DFT results

TaTi7N4 (space group P3m1) was studied in mBEEF, where its density of states within about 0.4 eV of the Fermi level equals 0.644 states/eV per atom.